* H elimination from adsorbed Rh(hfac)(CO)2, Rh(hfac)(CO)2* → Rh(CF3C(O)CC(CF3)O)(CO)2* + H*, on Rh(211) at an Si precoverage of 4.5 nm⁻², 1.78 nm² cell, hfac: hexafluoroacetylacetonate: r2SCAN+rVV10//rev-vdW-DF2 (remark: the same calculation in rev-vdW-DF2 missed its lab check on clean surfaces' barriers; the slab's lower magnetic state isn't used; it binds differently on the clean surface) energy of the transition state less that on the clean surface, both relative to the gas -0.02 eV
* surface SiH3CH3 splitting into CH3 and SiH3, all adsorbed, on Co/Si-terminated CoSi(100) precovered with 3.4 CO per nm², 1.17 nm² of surface per periodic cell: optB88-vdW//rev-vdW-DF2 (remark: the same calculation in rev-vdW-DF2 missed its lab check on clean surfaces' barriers; the clean surface was searched harder than the layer; the clean surface's value is doubtful) energy of the transition state less that on the clean surface, both relative to the gas 0.01 eV
* reaction SiH3Cl* → SiH2Cl* + H* on Si-terminated tetragonal MoSi2(112) precovered with 3.6 (Cp) per nm², 1.65 nm² of surface per periodic cell: optB88-vdW//rev-vdW-DF2 (remark: the same calculation in rev-vdW-DF2 missed its lab check on clean surfaces' barriers; the layer rearranges into a higher form than its reference, and a lower one may exist; the search may have missed a lower arrangement of the layer; the clean surface's cell may differ in width; it binds differently on the clean surface) energy of the transition state less that on the clean surface, both relative to the gas 0.55 eV
* the reaction Ru(acac)2(CO)2* → Ru(CH3C(O)CC(CH3)O)(acac)(CO)2* + H* on Al-terminated RuAl(100) precovered with 22.3 Ru per nm², 1.61 nm² cell, acac: acetylacetonate: rev-vdW-DF2 (remark: this method missed its lab check on clean surfaces' barriers; the program warned about an electronic state; the search may have missed a lower arrangement of the layer; the clean surface was searched harder than the layer; it binds differently on the clean surface) energy of the transition state less that on the clean surface, both relative to the gas -1.12 eV
* the reaction CH3OH* → CH2OH* + H* on Mo(110) precovered with 1.1 PhMe per nm², 1.75 nm² cell: optB88-vdW//rev-vdW-DF2 (remark: the same calculation in rev-vdW-DF2 missed its lab check on clean surfaces' barriers; the clean surface's cell may differ in width) energy of the transition state less that on the clean surface, both relative to the gas 0.08 eV
* surface Al(CH3)2Cl splitting into Al(CH3)Cl and CH3, all adsorbed, on Al/Ni-terminated NiAl(110) precovered with 8.5 CO per nm², 0.94 nm² of surface per periodic cell: optB88-vdW//rev-vdW-DF2 (remark: the same calculation in rev-vdW-DF2 missed its lab check on clean surfaces' barriers; the barrier may be too high, as the path starts above the reactants' lowest state; it binds differently on the clean surface) energy of the transition state less that on the clean surface, both relative to the gas 0.88 eV
* reaction Ni(CH2CHCH2)(Cp)* → Ni(CH2CHCH2)* + (Cp)* on Ni/Si-terminated NiSi(111) precovered with 4.3 I per nm², 1.16 nm² of surface per periodic cell: RPBE//rev-vdW-DF2 (remark: the layer rearranges into a higher form than its reference, and a lower one may exist; the clean surface was searched harder than the layer; DFT didn't follow the whole path; it binds differently on the clean surface; the clean surface's value is doubtful) energy of the transition state less that on the clean surface, both relative to the gas 1.96 eV
* SiCl4* → SiCl3* + Cl* on the Ni-terminated (100) surface of δ-Ni2Si (b < a < c setting) with 5.7 CO/nm² preadsorbed, 1.05 nm² of surface per periodic cell: r2SCAN+rVV10//rev-vdW-DF2 (remark: the same calculation in rev-vdW-DF2 missed its lab check on clean surfaces' barriers; the layer rearranges into a higher form than its reference, and a lower one may exist; it binds differently on the clean surface; the clean surface's value is doubtful) energy of the transition state less that on the clean surface, both relative to the gas 0.77 eV